Simulation summary

formula	space group	theory	relative energy E_rel (reference: Cmcm structure) [meV/atom]
α-quartz SiO2	P3221, #154	DFT (LDA)	-22.39